Simulation summary

| Crystal | Method | Remark | Result |
|---|---|---|---|
| c-GaN with 10^15.8 cm⁻³ of Mg incorporated during growth (850 °C, anion share 0.9, 10^−2 bar hydrogen) and a subsequent anneal at 800 °C | r2SCAN | hydrogen from H2 or its compound with the anion, whichever gives it the lower chemical potential | Fermi level EF at T = 300 K 0.250 eV; thermal ionisation energy of the acceptor 0.127 eV |
| ZnO grown in a hydrogen ambient (10^−0.5 bar, 400 °C, anion share 0.9) with Li at a doping level of 10^18.3 cm⁻³ and given a post-growth anneal at 400 °C | r2SCAN | hydrogen from H2 or its compound with the anion, whichever gives it the lower chemical potential | Fermi level EF at T = 300 K 0.164 eV; log₁₀ solid solubility (cm⁻³) 19.22; dopant supersaturation -0.189 eV |
| Al-doped GeO2 (10^18 cm⁻³) grown at 1100 °C with an anion share of 1 | r2SCAN | - | Fermi level EF at T = 300 K 0.118 eV; log₁₀ solid solubility (cm⁻³) 20.61; dopant supersaturation -1.46 eV |